At the PBEsol with the coupling to phonons level, TiP-type HfAs (space group P63/mmc) shows a Sommerfeld coefficient of 1.61 mJ/(mol K²).
At the PBEsol with the coupling to phonons level, AlBePdLi (space group F-43m) shows a Sommerfeld coefficient of 4.03 mJ/(mol K²).